a-SiO2 (4.1 OH/nm²), reaction C5H13O3Si* + H* → C5H14O3Si at a full inhibitor layer of trimethoxy(propyl)silane (bound by Si(nPr)(OMe)3 + H* → SiC5H13O2* + CH4O; 2.8 per nm²), 1.45 nm² surface unit cell; r2SCAN+rVV10 (remark: one patch of a glass that a learned potential made; the slab has a lower form); H–O separation at the saddle point for the bond that forms: 1.07 Å; O–Si separation at the saddle point for the bond that forms: 2.01 Å; dTS(O–H) of the bond cleaved in the reaction: 1.38 Å; dTS(O–Si) of the bond cleaved in the reaction: 1.81 Å; lower bound on the imaginary frequency along the reaction coordinate at the transition state: 318 cm^-1